DFT results

[r2SCAN+rVV10] β-mercury tetraborate, neutral O-site vacancy (VO) (site 1 of 4), simulation box of 48 atoms (remark: doubtful): net spin magnetic moment per cell = 0.312 Bohr magnetons, maximum local spin moment = 0.392 Bohr magnetons
[rVV10] hexagonal tantalum vanadium telluride (TaV3Te8) [No. 187], Sb-on-Te substitution (Sb_Te) (site 4 of 4), on 1 of 24 sublattice sites (remark: doubtful): net spin magnetic moment per cell = 9.014 Bohr magnetons
[DFT-r2SCAN] rhombohedral PrC3O6H3 [No. 160], P-on-O substitution (PO) (3-fold site), on 1 of 12 sublattice sites: net spin magnetic moment per cell = 5 Bohr magnetons, maximum local spin moment = 1.877 Bohr magnetons
[DFT-r2SCAN] rhombohedral calcium manganese tin oxide (CaMn2SnO6) [No. 146], Ga-on-Sn substitution (GaSn), on 1 of 4 sublattice sites: net spin magnetic moment per cell = 31 Bohr magnetons, maximum local spin moment = 3.906 Bohr magnetons
[r2SCAN+D3(BJ)] β-tellurium trioxide, vanadium-on-Te substitution, on 1 of 8 sublattice sites: net spin magnetic moment per cell = 1 Bohr magnetons, maximum local spin moment = 0.122 Bohr magnetons
[DFT-r2SCAN] BaCF [C2/m], B substituting for C, 1 in 8: net spin magnetic moment per cell = 1 Bohr magnetons, maximum local spin moment = 0.186 Bohr magnetons
[DFT-PBEsol] Be3Cd12As2Se13 [I-4], far pair (remark: doubtful): net spin magnetic moment per cell = 0.360 Bohr magnetons, maximum local spin moment = 0.044 Bohr magnetons, pair interaction energy (negative = attractive) = -0.143 eV
[r2SCAN+D3(BJ)] AsOF [Pna21], Si substituting for As, 1 in 8: net spin magnetic moment per cell = 1 Bohr magnetons, maximum local spin moment = 0.139 Bohr magnetons
[DFT-r2SCAN] alpha-cristobalite germanium dioxide [No. 92], Cd-on-Ge substitution (CdGe), 12.5% Cd doping: net spin magnetic moment per cell = 2 Bohr magnetons, maximum local spin moment = 0.414 Bohr magnetons
[DFT-r2SCAN] orthorhombic silver gallium sulfide (AgGaS2) [No. 33], Cl-on-S substitution (ClS) (site 2 of 2), on 1 of 16 sublattice sites: net spin magnetic moment per cell = 1 Bohr magnetons, maximum local spin moment = 0.253 Bohr magnetons
[HLE16] triclinic HgCoC4N4Se4 [No. 1], S-on-N substitution (SN), on 1 of 8 sublattice sites: net spin magnetic moment per cell = 5 Bohr magnetons, maximum local spin moment = 2.559 Bohr magnetons
[DFT-r2SCAN] monoclinic ordered Mg0.5Cd0.5Te [No. 8], Sb-on-Cd substitution (SbCd) (site 1 of 2), on 1 of 12 sublattice sites: net spin magnetic moment per cell = 1 Bohr magnetons, maximum local spin moment = 0.429 Bohr magnetons
[DFT-r2SCAN] rhombohedral cesium rhenium fluoride (CsReF6) [No. 148], Cl-on-F substitution (ClF), on 1 of 18 sublattice sites: net spin magnetic moment per cell = 6 Bohr magnetons, maximum local spin moment = 1.654 Bohr magnetons
[DFT-PBEsol] trigonal intermetallic CoAuSn2 [No. 164], Fe-on-Co substitution (FeCo), on 1 of 9 sublattice sites (remark: doubtful): net spin magnetic moment per cell = 1.357 Bohr magnetons
[DFT-PBEsol] monoclinic SrBiO2Br [No. 11], Ti-on-Bi substitution (TiBi), on 1 of 6 sublattice sites: net spin magnetic moment per cell = 1 Bohr magnetons, maximum local spin moment = 0.463 Bohr magnetons
[DFT-r2SCAN] tetragonal rubidium gadolinium telluride (RbGdTe4) [No. 125], S-on-Te substitution (STe), on 1 of 16 sublattice sites: net spin magnetic moment per cell = 28 Bohr magnetons, maximum local spin moment = 7.087 Bohr magnetons